Within r2SCAN on HSE06 geometries, a substitutional Fe dopant in diamond cubic Si (charge 0, spin 2, about Cs symmetry) is found to have a sum of Fe atomic spin populations of 3.38 electrons and a sum of Si atomic spin populations of 0.62 electrons. H2 adsorbed on a full inhibitor layer of (diethylamino)trimethylsilane (bound by SiMe3(NEt2) + H* → SiC3H9* + C4H11N; 2.8 per nm²) on non-crystalline SiO₂ with 4.1 surface OH groups per square nanometer (1.45 nm² cell) was studied in HSE06-D3(BJ)//r2SCAN+rVV10 (remark: r2SCAN+rVV10 missed its lab check on layers' densities and losses; one patch of a glass that a learned potential made; the slab has a lower form), where its non-dissociative adsorption energy (negative if bound) equals -0.05 eV. Within r2SCAN+rVV10, tetragonal P42/nmc HfO₂ (clamped to the polar phase's (011) plane at +3% biaxial strain, in its own lowest orientation) (remark: the tetragonal cell is distorted, and is tetragonal only on average) is found to have an average Bader charge per Hf atom of 2.73 e and an average Bader charge per O atom of -1.36 e. a free pair of neutral phosphorus and cobalt atoms (lowest electronic state found, head-on collision, by centre-of-mass energy) was studied in scalar-relativistic PBE0 (remark: not checked against measurements), where its internuclear separation at closest approach for E = 1 eV equals 1.592 angstrom, its internuclear separation at closest approach for E = 3 eV equals 1.505 angstrom, its internuclear separation at closest approach for E = 10 eV equals 1.330 angstrom, its internuclear separation at closest approach for E = 30 eV equals 1.118 angstrom, its internuclear separation at closest approach for E = 100 eV equals 0.877 angstrom and its internuclear separation at closest approach for E = 300 eV equals 0.680 angstrom.